{"formula": "hydroxyl-covered monoclinic ZrO2(-111) with a bridging OH density of 4.5 × 10¹⁴ cm⁻²", "case": "C atom (bonded to 3 H and C) of intact adsorbed butanal, surface coverage 0.75 nm⁻²", "xc": "PBEsol ΔSCF on r2SCAN+rVV10 geometries", "remark": "not checked against measurements; a bond of the surface opens", "core-level C 1s binding-energy shift (relative to C bonded to 3 H and C in gaseous butanal) [eV]": -0.87}
{"formula": "α-cristobalite SiO2(101) surface with 4.9 single silanol groups per nm²", "case": "C atom (in a molecule with no bond to the surface; bonded to 2 H, N and C; one of 2 alike) of intact adsorbed HNEt2, surface coverage 0.61 nm⁻²", "xc": "r2SCAN ΔSCF on r2SCAN+rVV10 geometries", "remark": "not checked against measurements; at best metastable, as a reacted form is lower", "core-level C 1s binding-energy shift (relative to C bonded to 2 H, N and C in gaseous HNEt2) [eV]": 0.18, "initial-state part of the C 1s shift (relative to C bonded to 2 H, N and C in gaseous HNEt2) [eV]": 0.87, "final-state (screening) part of the C 1s shift (relative to C bonded to 2 H, N and C in gaseous HNEt2) [eV]": -0.69}
{"formula": "bare Cu(111)", "case": "C atom (bonded to 3 H and S; one of 2 alike) of intact adsorbed Me2S2, coverage 1.14 per nm²", "xc": "PBEsol ΔSCF on r2SCAN+rVV10 geometries", "remark": "not checked against measurements; at best metastable, as a reacted form is lower", "core-level C 1s binding-energy shift (relative to C bonded to 3 H and S in gaseous Me2S2, after adding the adsorbate-free surface's work function) [eV]": -0.75}
{"formula": "clean W(110) surface", "case": "C atom (in C6H6N; bonded to H and 2 C, and to 2 W of the surface) of the adsorbed product of the step aniline → NHPh* + H* (aniline dissociates at a bond to H), surface coverage 0.88 nm⁻²", "xc": "RPBE ΔSCF on r2SCAN+rVV10 geometries", "remark": "not checked against measurements; the product may have lower forms", "core-level C 1s binding-energy shift (relative to C bonded to H and 2 C in gaseous aniline, C-C 1.39 to 1.40 Å, after adding the adsorbate-free surface's work function) [eV]": -0.61}
{"formula": "monoclinic HfO2(-111) fluorinated to 18.3 F atoms/nm²", "case": "C atom (bonded to 3 H and C; 1.4 Å above the adsorbate-free surface's top heavy atom) of intact adsorbed ZnEt2, surface coverage 0.76 nm⁻²", "xc": "PBEsol ΔSCF on r2SCAN+rVV10 geometries", "remark": "not checked against measurements; the surface is metastable, as it has a lower form; a bond of the surface opens", "C 1s core-level shift (CLS) relative to C bonded to 3 H and C in gas-phase ZnEt2 [eV]": -0.17}
{"formula": "bare (0001) surface of α-Al2O3", "case": "C atom (in C11H10Co2O5; bonded to O and Co; one of 5 alike) of the adsorbed product of the step CCTBA → CO* + C11H10Co2O5* (CCTBA dissociates at its Co-C bond), surface coverage 0.73 nm⁻²", "xc": "PBEsol ΔSCF on r2SCAN+rVV10 geometries", "remark": "not checked against measurements; the product may have lower forms; less sure, as electrons probably drifted into a level that the hole pulls down", "core-level C 1s binding-energy shift (relative to C bonded to O and Co in gaseous CCTBA, a mean over 6 such atoms) [eV]": -1.04}
{"formula": "Ru(0001), with a full layer of H in fcc hollows", "case": "C atom (in C12H33HfN4, which has no bond to the surface; bonded to 2 H, N and C; C-N 1.46 Å, C-C 1.51 Å) of reacted Hf(NEtMe)4 (turned into C12H33HfN4 (with H from the slab, with no bond to the surface)), coverage 0.63 per nm²", "xc": "PBEsol ΔSCF on r2SCAN+rVV10 geometries", "remark": "not checked against measurements; other products may be lower; the hole is probably overscreened in this small cell", "core-level C 1s binding-energy shift (relative to C bonded to 2 H, N and C in gaseous Hf(NEtMe)4, after adding the adsorbate-free surface's work function) [eV]": 0.14}